DFT results

[PBEsol] YGaN2 in P3m1, (11-20) surface, 7.0 Å film: CBM depth below vacuum = 2.2 eV
[LDA] ZnSiN2 in I-42d, Li substituting for Zn, 1 in 8 (remark: doubtful: it includes the strain energy of another functional's geometry): ΔE_sub = 1.0 eV
[PBEsol] RuAsSe in P21/c: ΔEf = -0.5 eV per atom
[HSE06] cinnabar HgTe, Mg(Hg), 16.7% Mg-doped (remark: doubtful): unit-cell edge length c = 10.47 Å
[r2SCAN] monoclinic Sn2BiSbTe5 in Cm: calculated energy band gap = 0.0 eV
[r²SCAN+D3(BJ)-ATM] trigonal MgLaRu in P31m, H(i)×, supercell size: 27 atoms, reference: pure elements: ΔEf = -0.8 eV
[HSE06] Ga2AlAsSb2 in P2, Ge substituting for Sb (site 3 of 3), 1 in 8 (remark: doubtful: it includes the strain energy of another functional's geometry): ΔE_sub = 1.0 eV
[LDA] SnGe6Se3Te4 in Cm, Al substituting for Sn, 1 in 4 (remark: doubtful: it includes the strain energy of another functional's geometry): ΔE_sub = 0.2 eV
[r2SCAN] monoclinic Y2Sc2AlN5 in C2/m, (100) surface, 14.1 Å thick: IP = 2.8 eV
[PET-OMAD-S (machine-learned potential)] chalcopyrite CdSiP2: volume = 21 Å³ per atom
[r2SCAN] triclinic TlCuTiTe3 in P-1, Te(Ti)×, supercell size: 36 atoms, reference: pure elements: ΔEf = 3.2 eV
[HSE12s] tetragonal RhPt in I41/amd, (110) surface, 5.4 Å thick: calculated energy band gap = 0.0 eV
[r2SCAN] trigonal Cu2Al3 in P-3m1, Zn(Cu), 1 of 12 replaced: ΔE_sub = 1.1 eV
[r²SCAN+D4] orthorhombic Sr2ZnO3 in Pnma, Br(O) (site 1 of 3), 1 of 24 replaced: calculated largest spacing between adjacent energy levels near the Fermi level = 3.001 eV, calculated E_LUMO − E_HOMO = 0.000 eV
[r²SCAN+SOC] rhombohedral InSnSb in R3m: ΔEf = 0.0 eV per atom
[r2SCAN] K4Au7Ge2 in R-3m, Si substituting for Ge, 1 in 4: density of electronic states g(E) within roughly 0.4 eV on either side of the Fermi level = 0.231 states/eV per atom